Simulation summary

We ran r2SCAN+rVV10 on In-La codoped zincblende AlN with 12.5% and 12.5% of the cations replaced, respectively (fully relaxed Al36In6La6N48 supercell, one special quasi-random structure) and found that its effective coordination number (ECN) of N is 3.5 and its mean interatomic distance from N to its bonded neighbors is 1.936 Å.

When GaN in the flat-layer P6_3/mmc-type hexagonal structure (planarity imposed), with Li on 4.17% and Ta on 4.17% of cation sites (fully relaxed Ga44Li2Ta2N48 supercell, one special quasi-random structure) is calculated with r2SCAN+rVV10, the effective coordination number (ECN) of N is 3.6 and the mean interatomic distance from N to its bonded neighbors is 1.946 Å.

We ran r2SCAN+rVV10 on layered hexagonal (held flat) AlN with Mg on 16.7% of the cation sites and Hf on 16.7% of the cation sites (clamped to the wurtzite phase's (0001) plane at +2% biaxial strain, one quasi-random Al32Mg8Hf8N48 cell) and found that its effective coordination number (ECN) of N is 4.0 and its mean interatomic distance from N to its bonded neighbors is 1.941 Å.

We ran r2SCAN+rVV10 on zincblende Al0.67Sc0.33N with 4.17% of the cations replaced by Hf and 4.17% of the anions by C (fully relaxed Al30Sc16Hf2C2N46 supercell, one special quasi-random structure) and found that its effective coordination number (ECN) of N is 3.8, its mean interatomic distance from N to its bonded neighbors is 1.963 Å, its effective coordination number (ECN) of C is 4.0 and its mean interatomic distance from C to its bonded neighbors is 1.987 Å.

When GaN in the flat-layer P6_3/mmc-type hexagonal structure (planarity imposed), with Mg on 8.33% and Si on 8.33% of cation sites (Ga40Mg4Si4N48 SQS supercell, one configuration, coherent with wurtzite (0001) at +2% biaxial strain) is calculated with r2SCAN+rVV10, the effective coordination number (ECN) of N is 3.3 and the mean interatomic distance from N to its bonded neighbors is 1.885 Å.

We ran r2SCAN+rVV10 on AlN in the flat-layer P6_3/mmc-type hexagonal structure (planarity imposed), with Ca on 8.33% and Ti on 8.33% of cation sites (Al40Ca4Ti4N48 SQS supercell, one configuration, coherent with wurtzite (0001) at +2% biaxial strain) and found that its effective coordination number (ECN) of N is 3.8 and its mean interatomic distance from N to its bonded neighbors is 1.902 Å.

When In-Lu codoped zincblende AlN with 4.17% and 4.17% of the cations replaced, respectively (fully relaxed Al44In2Lu2N48 supercell, one special quasi-random structure) is calculated with r2SCAN+rVV10, the effective coordination number (ECN) of N is 3.9 and the mean interatomic distance from N to its bonded neighbors is 1.905 Å.

We ran r2SCAN+rVV10 on GaN in the flat-layer P6_3/mmc-type hexagonal structure (planarity imposed), with Zn on 16.7% and Si on 16.7% of cation sites (Ga32Zn8Si8N48 SQS supercell, one configuration, coherent with wurtzite (0001) at +2% biaxial strain) and found that its effective coordination number (ECN) of N is 3.2 and its mean interatomic distance from N to its bonded neighbors is 1.862 Å.

When B/Lu co-doped rocksalt AlN with 4.17% B and 4.17% Lu on the cation sites (fully relaxed Al44B2Lu2N48 supercell, one special quasi-random structure) is calculated with r2SCAN+rVV10, the effective coordination number (ECN) of N is 5.3 and the mean interatomic distance from N to its bonded neighbors is 1.970 Å.

We ran r2SCAN+rVV10 on monoclinic (P21/c) ZrO2 with N on 1.56% of the anion sites and H on 1.56% of the anion sites (stress-free, Zr32O62NH cell) and found that its effective coordination number (ECN) of N is 4.0 and its mean interatomic distance from N to its bonded neighbors is 2.151 Å.